- Hf2VSe6 (R-3): rev-vdW-DF2 formation enthalpy -1.09 eV atom⁻¹
- SrAu2Sn2 (P2_1/m): MS1 (remark: doubtful: it includes the strain energy of another functional's geometry) formation enthalpy -0.69 eV atom⁻¹